Simulation summary

* Na2NiSc2O5 [R3m, rhombohedral]: r2SCAN shear modulus 71 GPa, Young's modulus 179 GPa
* TaRu27Si26 [Pm-3m]: r2SCAN shear modulus 126 GPa, Young's modulus 329 GPa
* Mo4As3 [C2/m, monoclinic]: r2SCAN shear modulus 103 GPa, Young's modulus 262 GPa
* RbMnAs [P4/nmm, tetragonal]: r2SCAN+rVV10 shear modulus 18 GPa, Young's modulus 45 GPa
* InSn2Sb [I-42d]: r2SCAN+rVV10 shear modulus 21 GPa, Young's modulus 54 GPa
* TiCoGe [Pnma, orthorhombic]: r2SCAN shear modulus 74 GPa, Young's modulus 193 GPa
* CO [Pnma, orthorhombic]: r2SCAN+rVV10 shear modulus 2 GPa, Young's modulus 5 GPa
* YGeRuO6 [P-31c, trigonal]: r2SCAN shear modulus 78 GPa, Young's modulus 204 GPa